Formula	Space group	Theory	L* (CIELAB colour)	a* value	b* coordinate in CIELAB colour space	CIELAB chroma C*
CaAuSb	P63mc	r²SCAN	81	-4	3	5
monoclinic Cu2 Nb1 Pd8	C2/m, no. 12	r²SCAN	85	1	3	3
cubic Cu2 In1 La1	Fm-3m, no. 225	r²SCAN	82	1	15	15
Ti2RhPd	P4/mmm	r²SCAN	76	2	2	3
orthorhombic Ir1 Pd1 Zn6	Pmm2, no. 25	r²SCAN	80	0.00	5	5
tetragonal In1 Mg14 Sn1	P4/mmm, no. 123	r²SCAN	94	0.00	0.00	0.00
monoclinic Al7 La3 Pt4	C2/m, no. 12	r²SCAN	81	-1	7	7
tetragonal Pd7 Sb2 Sc1	I4/mmm, no. 139	r²SCAN	82	-2	3	3